Computed values

- subsurface interstitial H under the ferromagnetic Co(0001) surface, the most weakly bound atom of an adsorbed layer of 14.7 H atoms/nm² (7 per cell), with the others left on the surface, most stable site 2.15 to 4.3 Å deep: rev-vdW-DF2 H z-coordinate relative to the top atoms of the clean slab (positive towards vacuum) -2.96 Å, distance from the hydrogen atom to its nearest cobalt neighbor 1.78 Å, distance from H to its nearest H neighbor in the adlayer 4.24 Å, H Bader charge -0.24 e, Δm_tot of the slab -2.4 μB
- H absorbed interstitially beneath the Si/Ti mixed-terminated (131) surface of C54-type TiSi2, axes a < b < c, the most weakly bound atom of an adsorbed layer of 9.5 H atoms/nm² (7 per cell), with the others left on the surface, most stable site up to 2.15 Å deep: rev-vdW-DF2 H z-coordinate relative to the top atoms of the clean slab (positive towards vacuum) -1.16 Å, distance from the hydrogen atom to its nearest silicon neighbor 1.74 Å, distance from the hydrogen atom to its nearest titanium neighbor 1.86 Å, distance from H to its nearest H neighbor in the adlayer 2.99 Å, H Bader charge -0.56 e
- atomic hydrogen incorporated interstitially just below the (110)-oriented W surface, 6 H* per cell, areal density 10.5 nm⁻², weakest-binding one moved to its minimum-energy site in the first 2.15 Å under the surface, other H* staying adsorbed: rev-vdW-DF2 H z-coordinate relative to the top atoms of the clean slab (positive towards vacuum) -0.36 Å, distance from the hydrogen atom to its nearest tungsten neighbor 1.83 Å, r(H–H) to the nearest neighbouring H atom 2.04 Å, distance from H to its nearest H neighbor in the adlayer 2.04 Å, H Bader charge -0.48 e